| compound | case | method | remark | result |
|---|---|---|---|---|
| polar orthorhombic (Pca21) HfO2 with Tm on 6.25% of the cation sites and compensating vacancies on 1.56% of the O sites | unstressed, one Hf30Tm2O63 SQS, uniform polarization inversion, polar → tetragonal → reversed polar | r2SCAN+rVV10 | this method missed its lab check; the tetragonal structure is distorted; real films switch at far lower fields | intrinsic coercive field from the path's steepest slope (forward) 16.8 MV/cm; intrinsic coercive field from the path's steepest slope (backward) 13.2 MV/cm |
| (111)-oriented bixbyite Y2O3 with a clean surface | reaction YCl3(NH3)2* + 3 H* (on O) → Y vacancy holding 3 H + YCl3(NH3)2(g) at a top Y atom (originally bonded to 5 O), surface unit cell of 1.94 nm² | RPBE//r2SCAN+rVV10 | not checked against measurements; a state may be metastable | desorption energy of the etch product 2.98 eV |
| interstitial H near the interface of SiO2 on GaN(1-100) | 3.3 Å into the amorphous SiO2 from interface 1, bonded to 1 O at charge +1, bonded to 1 Si at charge -1 | r²SCAN | one site in one model; one charge is only metastable; its depth differs with its charge; the same calculation in HSE06 missed its lab check | transition level above valence band of GaN (+1/0) 4.16 eV; transition level above valence band of GaN (+1/-1) 2.57 eV |
| amorphous SiO2 with 4.1×10¹⁴ OH/cm² | reaction O-H* + O-Sb(OEt)2* → (O)2Sb(OEt)* + EtOH (later ligand exchange; following O-H* + Sb(OEt)3 → O-Sb(OEt)2* + EtOH; the grafted Sb is bonded to one O of the surface), surface cell area 1.45 nm² | ωB97M-V//r2SCAN+rVV10 with a CCSD(T) cluster correction | not checked against measurements; one patch of a glass that a learned potential made | reaction energy (to the separated products) 0.81 eV; reaction energy (to the adsorbed products, before desorption) 0.70 eV; desorption energy of the gaseous product 0.11 eV |
| orthorhombic Pbca (antipolar) HfO2 doped with Mg at a 3.12% cation-site fraction and O-deficient through 1.56% compensating and 1.56% uncompensated O-site vacancies | cell and ions relaxed to zero stress, single Hf31MgO62 SQS cell | r²SCAN | not checked against measurements | energy relative to the polar Pca21 phase -10.8 meV per formula unit |
| conversion of CH3C(O)OOH and Si(OH)3(SiH2PH2) to CH3COOH and Si(OH)3(OSiH2PH2) in an aqueous medium | un-ionized molecules at 1 M in pure water, without explicit solvation | ωB97M-V/C-PCM//B3LYP-D4 | checked against only a few measurements | Gibbs energy of reaction at 25 °C -553.7 kJ/mol |
| atomic N on Si-terminated NbSi2(10-12) with 2.0 N per nm² preadsorbed | 1.53 nm² surface supercell | rev-vdW-DF2 | the surface itself rearranges; the search may have missed a lower arrangement of the layer | net Bader charge on the adsorbate -2.01 e; work function change on adsorption 0.04 eV; highest harmonic wavenumber of the adsorbate 721 cm-1 |
| β-ZrF4(100) with one added ZrF4 unit | reaction Zr* + 4 F* + 2 N2H4(g) → ZrF4(N2H4)2(g) at the added Zr atom (originally bonded to 6 F), 1.54 nm² cell | rev-vdW-DF2//r2SCAN+rVV10 | not checked against measurements | overall reaction energy per atom removed -0.64 eV |